{"formula": "BiSb₃Te₃", "sg": "R3m", "xc": "r2SCAN+rVV10", "volumetric mass density [g/cc]": 6.90, "E_hull (compound itself excluded from the hull) [meV atom⁻¹]": 13, "cohesive energy [eV atom⁻¹]": 2.77}
{"formula": "Li2Pd5Si", "sg": "Cmcm", "xc": "DFT (r2SCAN)", "volumetric mass density [g/cc]": 8.58, "E_hull (compound itself excluded from the hull) [meV atom⁻¹]": 118, "cohesive energy [eV atom⁻¹]": 4.01, "DOS at EF [per eV per atom]": 0.31}
{"formula": "pseudobrookite MgTi₂O₅", "xc": "DFT (r2SCAN)", "volumetric mass density [g/cc]": 3.66, "E_hull (compound itself excluded from the hull) [meV atom⁻¹]": -2, "cohesive energy [eV atom⁻¹]": 6.44, "lab value": "density = 3.58 g/cm³"}
{"formula": "RbLiSnO₂", "sg": "C2/m", "xc": "r2SCAN+rVV10", "volumetric mass density [g/cc]": 4.42, "E_hull (compound itself excluded from the hull) [meV atom⁻¹]": 53, "cohesive energy [eV atom⁻¹]": 4.02}
{"formula": "C15 CaPd₂", "xc": "DFT (r2SCAN)", "volumetric mass density [g/cc]": 7.45, "E_hull (compound itself excluded from the hull) [meV atom⁻¹]": -79, "cohesive energy [eV atom⁻¹]": 4.14, "DOS at EF [per eV per atom]": 0.55}
{"formula": "Fe2VGa", "sg": "Fm-3m", "xc": "DFT (r2SCAN)", "volumetric mass density [g/cc]": 7.94, "E_hull (compound itself excluded from the hull) [meV atom⁻¹]": 18, "cohesive energy [eV atom⁻¹]": 4.37, "DOS at EF [per eV per atom]": 0.35}
{"formula": "YInS2", "sg": "R-3m", "xc": "r2SCAN+rVV10", "volumetric mass density [g/cc]": 4.39, "E_hull (compound itself excluded from the hull) [meV atom⁻¹]": 65, "cohesive energy [eV atom⁻¹]": 4.91}
{"formula": "ZrMoO₄", "sg": "P2/c", "xc": "DFT (r2SCAN)", "volumetric mass density [g/cc]": 5.80, "E_hull (compound itself excluded from the hull) [meV atom⁻¹]": 143, "cohesive energy [eV atom⁻¹]": 6.56}
{"formula": "Sc2InTe", "sg": "P63/mmc", "xc": "DFT (r2SCAN)", "volumetric mass density [g/cc]": 5.40, "E_hull (compound itself excluded from the hull) [meV atom⁻¹]": 145, "cohesive energy [eV atom⁻¹]": 3.99, "DOS at EF [per eV per atom]": 0.67}
{"formula": "Al3BC3", "sg": "P63cm", "xc": "DFT (r2SCAN)", "volumetric mass density [g/cc]": 2.67, "E_hull (compound itself excluded from the hull) [meV atom⁻¹]": -35, "cohesive energy [eV atom⁻¹]": 5.91, "lab value": "Al3BC3 (phase not stated): density = 2.58 g/cm³ (ceramic)"}
{"formula": "AlHf3N2", "sg": "P63/mmc", "xc": "DFT (r2SCAN)", "volumetric mass density [g/cc]": 11.47, "E_hull (compound itself excluded from the hull) [meV atom⁻¹]": 31, "cohesive energy [eV atom⁻¹]": 6.79, "DOS at EF [per eV per atom]": 0.28}
{"formula": "PtCdSi", "sg": "Pnma", "xc": "DFT (r2SCAN)", "volumetric mass density [g/cc]": 11.04, "E_hull (compound itself excluded from the hull) [meV atom⁻¹]": 63, "cohesive energy [eV atom⁻¹]": 4.22, "DOS at EF [per eV per atom]": 0.27}